KTmS$_2$ in #166 by r2SCAN → formation energy from the elements -2.19 eV/atom
ordered Ba$_{0.5}$Sr$_{0.5}$Al$_3$ in #51, H interstitial by r2SCAN → interstitial hydrogen binding energy 0.54 eV, relaxation volume of one H interstitial -1.6 Å³, Δμ$_{tot}$ of the cell upon incorporation of a single H atom 0.00 Bohr magnetons
(201) LaPd$_2$Ga surface in #62 by r2SCAN → surface energy per unit area 1.13 J/m²
Hf12Ti9Mo4Sn15 in P63/mcm, (0001) surface by RPBE (remark: relaxed again to a volume 9% larger than its try's) → E$_{ads}$(Cl) from RPBE -2.24 eV, energy of adsorption of OH (GGA-RPBE) -2.01 eV, difference in adsorption energy (Cl minus OH) calculated with the RPBE functional -0.23 eV
LaCoAl$_4$ in #51, H interstitial by r2SCAN → interstitial hydrogen binding energy -0.27 eV, relaxation volume of one H interstitial 2.3 Å³, Δμ$_{tot}$ of the cell upon incorporation of a single H atom 0.00 Bohr magnetons
Sr2PdO3 in Immm by r2SCAN → net magnetization 0.00 μB per atom
Gd3AlN in Pm-3m by r2SCAN → calculated density 7.55 g cm⁻³, E$_{compound}$ − E$_{competing}$ phases -30 meV/atom, cohesion energy 5.04 eV/atom, DOS at E$_F$ 0.32 per eV per atom
BaRe$_2$P$_2$ in #139 by r2SCAN → net magnetization 0.00 μB per atom
ZnSe-based alloy (ZnS fraction: 7%, dopant: N, doping level: 10^16.35/cm³, growth temp.: 1000 °C, anion share: 0.18) by r2SCAN → decimal logarithm of the hole number density per cubic centimetre 16.36, dopant supersaturation -0.897 eV
tetragonal Cu₃DyBa₂O₆ by r2SCAN (remark: 4f moments left out) → largest atom-resolved magnetic moment 0.49 Bohr magnetons, magnetisation μ$_{0M}$ 0.00 T, magnetic energy difference ΔE = E$_{other}$ − E$_{FM}$ (lowest-energy other order) -62 meV per magnetic atom [measured: ordered moment = 5.4 μB (powder, for Dy, neutron diffraction)]
(21$\bar{3}$0) RbKPtGe surface in #156 by r2SCAN+rVV10 → surface energy per unit area 0.39 J/m²
K$_2$PtPb in #194 by r2SCAN+rVV10 → V/N 28.8 A^3/atom